Simulation summary

[r2SCAN+rVV10] monoclinic BaAu3Bi [C2/m]: field gradient Vzz (Ba) = 6.30 ×10²¹ V/m², field gradient's asymmetry (Ba) = 0.49, quadrupole coupling size (Ba) = 36.0 MHz, highest NQR line (Ba) = 18.7 MHz, field gradient Vzz (Bi) = -65.0 ×10²¹ V/m², field gradient's asymmetry (Bi) = 0.03